When rhombohedral ZnSnAsSb in R3m is calculated with r2SCAN, the cell volume per atom is 28 Å3/atom. When a (1 1 0) slab of tetragonal ordered Sn<sub>0.75</sub>Si<sub>0.25</sub> in I-42d (11.2 Å film) is calculated with LDA (remark: doubtful: it includes the strain energy of another functional's geometry), the surface energy per unit area is 0.6 J m-2. We ran PET-OMat-S (machine-learned potential) on Mg substituting for Li in Nowotny–Juza LiZnP (1 in 16) and found that its substitution energy E<sub>sub</sub> is 0.8 eV. We ran PBE+D3(BJ) on a sheet of SbGaSe2Te in R3m (1 layer) (remark: doubtful) and found that its E<sub>vac</sub> − E<sub>CBM</sub> is 4.3 eV. We ran RPBE on Hf substituting for Nb (site 1 of 2) in monoclinic TiNb<sub>2</sub>TaC<sub>4</sub> in P2/m (25% Hf) and found that its DOS near E<sub>F</sub> (about ±0.4 eV) is 0.323 states/eV per atom. We ran PBEsol+D3(BJ) on a (11-20) slab of trigonal In<sub>3</sub>AsSb<sub>2</sub> in P-3m1 (6.2 Å film) (remark: doubtful: it includes the strain energy of another functional's geometry) and found that its surface energy per unit area is 1.0 J m-2. We ran PBEsol on cubic ordered Ba<sub>0.5</sub>Sr<sub>0.5</sub>Zr<sub>0.5</sub>Ti<sub>0.5</sub>O<sub>3</sub> in F-43m and found that its compression modulus is 174 GPa. When a nanosheet of hexagonal GaTe in P6<sub>3</sub>/mmc (1 layer) is calculated with PBE+D3, the E<sub>vac</sub> − E<sub>CBM</sub> is 3.8 eV. When a sheet of CoI2 in P-3m1 (2 layers) is calculated with rev-vdW-DF2, the vacuum work function is 4.8 eV. We ran RPBE on trigonal Zn<sub>3</sub>SeTe<sub>2</sub> in P3m1 and found that its hole effective mass (harmonic mean over directions) is 0.218 m_0. When rhombohedral TiNiSi<sub>4</sub> in R-3m is calculated with LDA, the cell volume per atom is 14 Å3/atom. We ran PBEsol on rhombohedral Co<sub>3</sub>PdGeSi<sub>3</sub> in R3 and found that its formation energy per atom is -0.5 eV/atom. We ran AM05 on a (1 1 0) slab of orthorhombic TiGeSi in F222 (4.3 Å film) (remark: doubtful: it includes the strain energy of another functional's geometry) and found that its surface energy per unit area is 2.0 J m-2. When Co substituting for Cu in CuSe2 in Pa-3 (1 in 8) is calculated with r2SCAN, the DOS near E<sub>F</sub> (about ±0.4 eV) is 0.519 states/eV per atom. We ran LDA+SOC on a nanosheet of ordered GeSe<sub>0.75</sub>S<sub>0.25</sub> and found that its E<sub>vac</sub> − E<sub>VBM</sub> is 4.8 eV. When Si substituting for As (site 5 of 6) in monoclinic Ga<sub>2</sub>AlAs<sub>3</sub> in Pm (1 in 12) is calculated with BLYP (remark: doubtful), the total spin magnetic moment of the cell is 0.000 μ_B and the largest on-site spin moment is 0.000 μ_B.